Simulation summary

Crystal & Symmetry & System & Functional & Remark & Result \\
\hline
Ta2Ru3Rh3 & Pm & - & HSE06 & - & formation enthalpy -0.54 eV/atom \\
Ag1 Ge1 Sc1 & P6̄m2, hexagonal & - & HSE06 & doubtful: it includes the strain energy of another functional's geometry & formation enthalpy -0.50 eV/atom \\
Ge1 Pd5 Sn1 & P4/mmm, tetragonal & neutral V_Sn, 28-atom supercell, elemental reference states & r²SCAN & - & ΔE_f 3.34 eV \\
Ga2 O6 Sr3 & I4/mmm, tetragonal & - & HSE06 & - & a 3.853 Å; c-axis length 20.22 Å; ρ 5.511 g/cm3; mean NN distance 2.076 Å; shortest interatomic distance 1.864 Å \\
Nb3 Ru1 (110) surface & Cmcm, orthorhombic & 10.4 Å thick film & r²SCAN & - & mean NN distance 2.658 Å; slab thickness between the outermost nuclei 9.101 Å; shortest interatomic distance 2.511 Å \\
Ag1 Al2 Au2 La1 (112̄0) surface & P3̄m1, trigonal & 11.0 Å thick film & GGA-PBEsol & - & DOS within ~0.2 eV of E_F 0.501 states/eV per atom \\
La2GaAl7 & P-4m2 & Tl substituting for Al (site 3 of 5), 2.86% Tl & r²SCAN & - & DOS within ~0.4 eV of E_F 0.461 states/eV per atom \\
Al3 Mn4 Zn1 & I4/mmm, tetragonal & - & MACE-MPA-0 (machine-learned potential) & - & mean atomic volume 13.4 Å3/atom \\
Ba1 Cr2 K2 O8 & R3̄m, rhombohedral & vanadium replacing chromium, 1/4 substitution & r²SCAN & - & total spin magnetic moment of the cell 1 Bohr magnetons; largest single-site spin moment (m_max) 0.309 Bohr magnetons \\
In1 Pt2 Y2 & P4/mbm, tetragonal & - & GGA-PBEsol & doubtful & DOS within ~0.2 eV of E_F 0.529 states/eV per atom \\
In6GaN7 & R-3 & neutral In vacancy, 28-atom cell, from the pure elements & PBEsol+D3(BJ) & doubtful: it includes the strain energy of another functional's geometry & ΔE_f 4.20 eV \\
C5 Mo2 Si2 Ti1 & P3m1, trigonal & neutral V_C (site 2 of 5), 40-atom supercell, elemental reference states & r²SCAN & - & ΔE_f 0.79 eV \\